First-principles data

According to r²SCAN, Sc substituting for Bi in La2BiO2 in I4/mmm (1 in 5) has an average distance from the impurity site to the 20 nearest atoms of 3.876 Å and a per-atom volume change ΔV/V_0 of 4.893 %.